Calculated properties

MgHfAs2 (R-3m)
functional: PET-OMat-S (machine-learned potential)
elastic constant C44: 43.47 GPa
Poisson's ratio νH in the Hill approximation: 0.258
polycrystalline longitudinal sound velocity: 4.433 km s⁻¹
polycrystalline transverse sound velocity: 2.533 km s⁻¹
ΘD (elastic): 304.5 K

trigonal VMoTe4 (#164), neutral Te monovacancy (v(Te)) (site 4 of 4), 36-atom simulation cell, with respect to the elemental phases
functional: rVV10
ΔEf: 1.92 eV

monoclinic Sr2GeO4(1 0 0) surface (#11), slab thickness = 10.8 Å
functional: DFT-r2SCAN
mean nearest-neighbour (NN) spacing: 1.941 angstrom
distance between the top and bottom atomic planes of the slab: 9.917 angstrom
shortest interatomic distance: 1.735 angstrom

monoclinic CsHSe(1 1 0) surface (#11), slab thickness = 10.8 Å
functional: r2SCAN+SOC
CBM depth below vacuum: 1.23 eV

cubic SnAuAg (#216), neutral interstitial Sn (Sn(i)), 24-atom simulation cell, with respect to the elemental phases
functional: AM05
remark: doubtful: it includes the strain energy of another functional's geometry
ΔEf: 0.46 eV

rhombohedral SrBaF2 (#166)
functional: r2SCAN+SOC
formation enthalpy: -3.10 eV per atom

triclinic Zr6Si2O15F (#1), mid pair
functional: r2SCAN+D3(BJ)-ATM
total spin magnetic moment of the cell: 0.000 μ_B
largest atomic spin magnetic moment: 0.420 μ_B
pair binding energy (negative = bound): -0.110 eV

cubic AlFe (#221), Ti-for-Al substitution (TiAl), site fraction 1/16
functional: DFT-PBEsol
average DOS within approximately ±0.4 eV of the Fermi level: 1.129 states/eV per atom
spin polarization around the Fermi energy: -54.98 %
total spin magnetic moment of the cell: 10.09 μ_B
largest atomic spin magnetic moment: 0.852 μ_B

tetragonal SnNi3Rh4 (#139)
functional: DFT-PBEsol
average DOS within approximately ±0.4 eV of the Fermi level: 1.430 states/eV per atom
spin polarization around the Fermi energy: -4.72 %
largest atomic spin magnetic moment: 0.429 μ_B

orthorhombic Al5GaP3As3 (#25)
functional: DFT-PBEsol
calculated max. energy gap near EF: 1.236 eV
calculated E_gap (HOMO-LUMO): 1.236 eV

tetragonal CoRhP (#129)
functional: DFT-HSE06
average DOS within approximately ±0.2 eV of the Fermi level: 0.502 states/eV per atom

rhombohedral RhAg2Cl6 (#148), neutral Cl monovacancy (VCl), 36-site supercell
functional: r2SCAN+D3(BJ)
greatest distance moved by any host atom: 0.359 angstrom

Ca4Ag3AuPb8 (I-42m)
functional: PET-OMat-S (machine-learned potential)
compression modulus: 39 GPa

GaCr2C MAX phase (#194), Pb-for-Ga substitution (PbGa), site fraction 1/8
functional: DFT-HSE06
average DOS within approximately ±0.4 eV of the Fermi level: 0.234 states/eV per atom
spin polarization around the Fermi energy: 44.62 %
total spin magnetic moment of the cell: 45.46 μ_B
largest atomic spin magnetic moment: 2.863 μ_B

AgF2, film with its surfaces parallel to the (010) planes, ~11 Å thick, outermost F replaced by I
functional: DFT-r2SCAN
calculated band-gap energy: 0.00 eV

Ruddlesden-Popper Ba2SnO4 (I4/mmm), Si substituting for Sn, 1 in 5
functional: DFT-HSE06
calculated max. energy gap near EF: 4.303 eV
calculated E_gap (HOMO-LUMO): 4.303 eV